We ran PBE0-D3(BJ) on the gas-phase reaction ZnH(iPr) → ZnH + iPr and found that its Zn-C bond length to the leaving ligand in the reactant is 1.952 Å, its cumulative Wiberg-Mayer bond order of the leaving ligand to the remaining fragment is 0.49, its relaxed bond stiffness (inverse compliance) of the bond being cleaved is 210 N/m, its Bader charge of the leaving ligand in the reactant is -0.38 e and its vertical bond dissociation energy, electronic energy only is 299 kJ/mol.